Simulation summary

Formula & Space group & Theory & Remark & Result \\
\hline
LiMgPdSn-type TiFeCoSn & - & MACE-MPA-0 (machine-learned potential) & - & Hill shear modulus 69.26 GPa; E_VRH 182.2 GPa; C11 218.2 GPa; C12 137.7 GPa; C44 99.62 GPa; νH 0.315 \\
CaIrAl5Ga & P4mm & SevenNet-0 (machine-learned potential) & - & Hill shear modulus 20.65 GPa; E_VRH 57.17 GPa; highest zone-center phonon frequency of the computed cell 349.5 cm^-1; formation energy referenced to the P4/mmm phases of CaIrGa6 and CaIrAl6 -63.54 meV atom⁻¹; νH 0.384; polycrystalline P-wave velocity 4.837 km/s \\
Pb3Zn2S2Te3 & Cm & DFT (PBEsol) & - & Hill shear modulus 10.53 GPa; E_VRH 27.73 GPa; νH 0.317; polycrystalline P-wave velocity 2.414 km/s; shear sound speed (polycrystalline) 1.251 km/s \\
MgCd3Hg3S7 & Cm & DFT (PBEsol) & - & Hill shear modulus 16.80 GPa; E_VRH 46.12 GPa; νH 0.372 \\
Ba2SrCaSe2S2 & P2/m & PET-MAD-S 1.6 (machine-learned potential) & - & Hill shear modulus 29.97 GPa; E_VRH 74.14 GPa; highest zone-center phonon frequency of the computed cell 224.7 cm^-1; formation energy referenced to the P2/m phases of Ba2SrCaSe4 and Ba2SrCaS4 8.157 meV atom⁻¹; νH 0.237; polycrystalline P-wave velocity 4.536 km/s \\
In8N4P2SbAs & Cm & PET-OMAD-S (machine-learned potential) & - & Hill shear modulus 23.64 GPa; E_VRH 64.23 GPa; highest zone-center phonon frequency of the computed cell 505.2 cm^-1; formation energy referenced to the R3m phases of In4N2PAs and In4N2PSb 3.575 meV atom⁻¹; νH 0.358; polycrystalline P-wave velocity 4.210 km/s \\
Y2SbTe & P4/mmm & PET-OMAD-S (machine-learned potential) & - & Hill shear modulus 31.00 GPa; E_VRH 80.06 GPa; C11 104.0 GPa; C12 74.16 GPa; C13 13.00 GPa; C33 167.4 GPa \\
Ca3Pd2Ga3Ge & P-62m & PET-OMAD-S (machine-learned potential) & - & Hill shear modulus 27.81 GPa; E_VRH 72.64 GPa; C11 100.1 GPa; C12 47.59 GPa; C13 47.97 GPa; C33 78.19 GPa \\
WSO2 & P4/mmm & DFT (PBEsol) & - & Hill shear modulus 92.64 GPa; E_VRH 237.4 GPa; νH 0.281; polycrystalline P-wave velocity 7.082 km/s; shear sound speed (polycrystalline) 3.908 km/s; Debye temperature (elastic) 504.6 K \\
Mn3Fe6Co4Ni2 & P-1 & PET-OMat-S (machine-learned potential) & - & Hill shear modulus 87.82 GPa; E_VRH 184.0 GPa; highest zone-center phonon frequency of the computed cell 272.2 cm^-1; formation energy referenced to the R-3m phases of MnFe2Co2 and MnFe2Ni2 0.954 meV atom⁻¹; νH 0.048; polycrystalline P-wave velocity 4.595 km/s \\
Co3CuAl4 & P2/m & MACE-MPA-0 (machine-learned potential) & - & Hill shear modulus 80.04 GPa; E_VRH 205.4 GPa; νH 0.283; polycrystalline P-wave velocity 6.676 km/s; shear sound speed (polycrystalline) 3.672 km/s; Debye temperature (elastic) 529.6 K \\
LiNbO3-type ZnSnO3 & R3c & DFT (PBEsol) & - & Hill shear modulus 76.53 GPa; E_VRH 201.5 GPa; C11 313.6 GPa; C12 150.3 GPa; C13 122.3 GPa; C33 249.5 GPa \\
NaBa2O6I & Fm-3m & DFT (PBEsol) & - & Hill shear modulus 51.10 GPa; E_VRH 127.7 GPa; C11 159.7 GPa; C12 47.34 GPa; C44 47.97 GPa; νH 0.249 \\
Ga3SiCPN2 & Pm & PET-OMat-S (machine-learned potential) & - & Hill shear modulus 86.06 GPa; E_VRH 213.0 GPa; highest zone-center phonon frequency of the computed cell 668.1 cm^-1; formation energy referenced to the Pm phases of Ga3SiCN3 and Ga3SiCP3 133.5 meV atom⁻¹; νH 0.237; Vickers hardness (empirical model) 13.00 GPa \\
WNi8 & I4/mmm & MEAM (force field) & - & Hill shear modulus 98.56 GPa; E_VRH 259.1 GPa; C11 391.0 GPa; C12 116.6 GPa; C13 196.2 GPa; C33 296.0 GPa \\
Zr2Sn & P4/nmm & MACE-MPA-0 (machine-learned potential) & - & Hill shear modulus 26.70 GPa; E_VRH 73.01 GPa; C11 101.7 GPa; C12 93.75 GPa; C13 72.28 GPa; C33 149.5 GPa \\
Ba2BiI & R-3m & SevenNet-l3i5 (machine-learned potential) & doubtful: it relaxed to a cell whose proportions differ from the given one's by over 8% & Hill shear modulus 6.90 GPa; E_VRH 18.55 GPa; C11 26.96 GPa; C12 11.93 GPa; C13 19.26 GPa; C33 29.95 GPa \\
TiMoGe & Pnma & PET-OMat-S (machine-learned potential) & - & Hill shear modulus 91.44 GPa; E_VRH 232.9 GPa; highest zone-center phonon frequency of the computed cell 326.2 cm^-1; νH 0.273; polycrystalline P-wave velocity 6.253 km/s; shear sound speed (polycrystalline) 3.492 km/s \\
Y5Ru4Ga & P4/mmm & PET-OMAD-S (machine-learned potential) & - & Hill shear modulus 40.54 GPa; E_VRH 106.8 GPa; C11 173.8 GPa; C12 65.89 GPa; C13 64.70 GPa; C33 143.6 GPa \\
InGa3Al8As12 & Cm & PET-OMAD-S (machine-learned potential) & - & Hill shear modulus 35.07 GPa; E_VRH 89.17 GPa; highest zone-center phonon frequency of the computed cell 352.1 cm^-1; formation energy referenced to the Imm2 phases of InAl2As3 and GaAl2As3 1.735 meV atom⁻¹; νH 0.271; Vickers hardness (empirical model) 5.295 GPa \\
Ca2MgAg4Al3 & P-4m2 & PET-OMat-S (machine-learned potential) & - & Hill shear modulus 12.34 GPa; E_VRH 34.40 GPa; C11 56.13 GPa; C12 48.42 GPa; C13 55.89 GPa; C33 76.88 GPa \\
Ti5MoZn4 & P4/mmm & SevenNet-l3i5 (machine-learned potential) & - & Hill shear modulus 28.97 GPa; E_VRH 80.30 GPa; C11 137.8 GPa; C12 115.6 GPa; C13 107.8 GPa; C33 123.3 GPa \\
K2PbSn2Se4 & C2/m & DFT (PBEsol) & - & Hill shear modulus 11.57 GPa; E_VRH 29.81 GPa; νH 0.288; polycrystalline P-wave velocity 2.753 km/s; shear sound speed (polycrystalline) 1.503 km/s \\
Ba3VO6 & Cmc2_1 & MACE-MPA-0 (machine-learned potential) & doubtful: the cell is unstable against strain in DFT & Hill shear modulus 16.07 GPa; E_VRH 43.58 GPa; νH 0.356 \\
PtAu & P4/mmm & MACE-MPA-0 (machine-learned potential) & - & Hill shear modulus 39.06 GPa; E_VRH 109.1 GPa; νH 0.396; polycrystalline P-wave velocity 3.419 km/s; shear sound speed (polycrystalline) 1.418 km/s; Debye temperature (elastic) 186.7 K \\
Zr4CO & P2/m & SevenNet-l3i5 (machine-learned potential) & - & Hill shear modulus 60.24 GPa; E_VRH 158.7 GPa; νH 0.317; polycrystalline P-wave velocity 5.821 km/s; shear sound speed (polycrystalline) 3.014 km/s; Debye temperature (elastic) 395.4 K \\
Ca2Li8AsP3 & Pm & PET-OMat-S (machine-learned potential) & - & Hill shear modulus 37.23 GPa; E_VRH 86.59 GPa; highest zone-center phonon frequency of the computed cell 486.0 cm^-1; formation energy referenced to the R-3m phases of CaLi4P2 and CaLi4As2 2.014 meV atom⁻¹; νH 0.163; polycrystalline P-wave velocity 6.598 km/s \\
Au4Ag3Sn2 & C2/m & MACE-MPA-0 (machine-learned potential) & - & Hill shear modulus 8.18 GPa; E_VRH 23.74 GPa; νH 0.452; polycrystalline P-wave velocity 2.687 km/s; shear sound speed (polycrystalline) 0.798 km/s; Debye temperature (elastic) 100.8 K \\
Ti4InGa & C2/m & SevenNet-0 (machine-learned potential) & doubtful: it relaxed to a cell whose proportions differ from the given one's by over 8% & Hill shear modulus 17.84 GPa; E_VRH 50.60 GPa; νH 0.418; polycrystalline P-wave velocity 4.623 km/s; shear sound speed (polycrystalline) 1.736 km/s; Debye temperature (elastic) 225.6 K \\
RuOs2Pd4 & C2/m & PET-MAD-S 1.6 (machine-learned potential) & - & Hill shear modulus 98.69 GPa; E_VRH 257.4 GPa; highest zone-center phonon frequency of the computed cell 226.0 cm^-1; formation energy referenced to the C2/m phases of Os3Pd4 and Ru3Pd4 3.799 meV atom⁻¹; νH 0.304; polycrystalline P-wave velocity 4.835 km/s \\
Nb3S & Pm-3n & PET-OMAD-S (machine-learned potential) & - & Hill shear modulus 59.83 GPa; E_VRH 159.7 GPa; C11 260.9 GPa; C12 111.1 GPa; C44 51.46 GPa; νH 0.335 \\
Ta14SiGe & Cmmm & PET-OMat-S (machine-learned potential) & - & Hill shear modulus 46.63 GPa; E_VRH 128.7 GPa; highest zone-center phonon frequency of the computed cell 227.5 cm^-1; formation energy referenced to the I4/mmm phases of Ta7Ge and Ta7Si 0.268 meV atom⁻¹; νH 0.380; polycrystalline P-wave velocity 3.966 km/s \\